Ag7Al [Fm-3m] by HSE => density of states within about 0.2 eV of the Fermi level 0.167 states/eV per atom
1T-NbTe2 by LDA => density of states within about 0.4 eV of the Fermi level 0.623 states/eV per atom